LaAgZn2 (space group Fm-3m), (110) surface, 9.7 Å film by r²SCAN -> specific surface energy 0.90 J/m2